DFT results

reaction Mo(CH3C(CH2)(CH3)N)* → Mo* + CH3C(CH2)(CH3)N* on Mo/Si-terminated tetragonal MoSi2(110) by r²SCAN+rVV10//rev-vdW-DF2 (remark: the same calculation in rev-vdW-DF2 missed its lab check; the saddle has no imaginary mode on a rigid slab) -> forward activation barrier from the adsorbed reactant 1.08 eV
scission of surface-bound CHC(C)O into surface-bound CCO and CH on Rh(211) by RPBE//rev-vdW-DF2 -> forward activation barrier from the adsorbed reactant 1.11 eV
the reaction Ru(EtCp)* → Ru(cyclo[C(CH2CH2)CHCHCHCH])* + H* on Ru(10-11) by r²SCAN+rVV10//rev-vdW-DF2 (remark: the same calculation in rev-vdW-DF2 missed its lab check) -> forward activation barrier from the adsorbed reactant 0.61 eV
the reaction AlH(CH3)2Br* → AlH(CH3)Br* + CH3* on Al/Sc-terminated Al3Sc(111) by r²SCAN+rVV10//rev-vdW-DF2 (remark: the same calculation in rev-vdW-DF2 missed its lab check; only an estimate, as no saddle converged; further bonds break past the saddle) -> forward activation barrier from the adsorbed reactant 0.95 eV
the reaction SiF2N(CH3)2* → SiFN(CH3)2* + F* on Si-terminated C49-TiSi2(021) (axes a < c < b) by r²SCAN+rVV10//rev-vdW-DF2 (remark: the same calculation in rev-vdW-DF2 missed its lab check) -> forward activation barrier from the adsorbed reactant 0.59 eV
CH₃NC(CH₃)NCH₂(ads) → CH₃NC(CH₃)NCH(ads) + H(ads) on RhAl(110) with mixed Al/Rh termination by optB88-vdW//rev-vdW-DF2 (remark: the same calculation in rev-vdW-DF2 missed its lab check) -> forward activation barrier from the adsorbed reactant 0.83 eV, saddle-point energy with respect to the gaseous reactant -1.78 eV
conversion of (acac)Al(N(CH₃)₂)2* to (acac)Al(N(CH₃)₂)* plus N(CH₃)₂* on IrAl(110) terminated by both Al and Ir atoms, acac: acetylacetonate by rev-vdW-DF2 (remark: this method missed its lab check) -> forward activation barrier from the adsorbed reactant 0.73 eV, saddle-point energy with respect to the gaseous reactant -1.92 eV
the reaction CHC* → CH* + C* on Al/Ni-terminated NiAl(110) by r²SCAN+rVV10//rev-vdW-DF2 (remark: the same calculation in rev-vdW-DF2 missed its lab check; the saddle has no imaginary mode on a rigid slab) -> forward activation barrier from the adsorbed reactant 1.55 eV
elementary step AlH₃F* + * → AlH₃* + F* on W(110) by r²SCAN+rVV10//rev-vdW-DF2 (remark: the same calculation in rev-vdW-DF2 missed its lab check) -> forward activation barrier from the adsorbed reactant 1.16 eV
*WI₄ → *WI₃ + *I on t-WSi₂(112) (tetragonal phase, Si-terminated) by RPBE//rev-vdW-DF2 (remark: the surface itself rearranges) -> forward activation barrier from the adsorbed reactant 0.02 eV
dissociation of adsorbed COOH into CO₂* and H* on Si-terminated TaSi₂(10-12) by optB88-vdW//rev-vdW-DF2 (remark: the same calculation in rev-vdW-DF2 missed its lab check) -> forward activation barrier from the adsorbed reactant 0.70 eV
the reaction SiCl3N(C(CH3)(NCH3))(CH3)* → Me-amd* + SiCl3* on Si-terminated CoSi2(111), Me-amd: N,N'-dimethylacetamidinate by RPBE//rev-vdW-DF2 (remark: a lower, chelated state may have been missed; only an estimate, as no saddle converged; the reactant is unbound in this method, so this means little) -> forward activation barrier from the adsorbed reactant 0.56 eV
dissociation of adsorbed cyclo[CH(O)CH₂CHCHCHCH₂CH₂CH] into cyclo[CH(O)CH₂CHCHCHCHCH₂CH]* and H* on Cu(111) by optB88-vdW//rev-vdW-DF2 (remark: the same calculation in rev-vdW-DF2 missed its lab check) -> forward activation barrier from the adsorbed reactant 0.76 eV
reaction Ni(iPr-dad)2* → Ni(iPr-dad)* + iPr-dad* on Ni-terminated δ-Ni2Si(100) (axes b < a < c), iPr-dad: 1,4-diisopropyl-1,4-diazabutadiene by optB88-vdW//rev-vdW-DF2 (remark: the same calculation in rev-vdW-DF2 missed its lab check) -> forward activation barrier from the adsorbed reactant 0.97 eV, saddle-point energy with respect to the gaseous reactant -1.34 eV
SiH₃SiH(ads) → SiH₃(ads) + SiH(ads) on TiSi(210) (Si termination, cell axes b < c < a) by r²SCAN+rVV10//rev-vdW-DF2 (remark: the same calculation in rev-vdW-DF2 missed its lab check) -> forward activation barrier from the adsorbed reactant 0.46 eV
scission of surface-bound SiClCH₃ into surface-bound CH₃ and SiCl on Ni(111) by r²SCAN+rVV10//rev-vdW-DF2 (remark: the same calculation in rev-vdW-DF2 missed its lab check) -> forward activation barrier from the adsorbed reactant 0.91 eV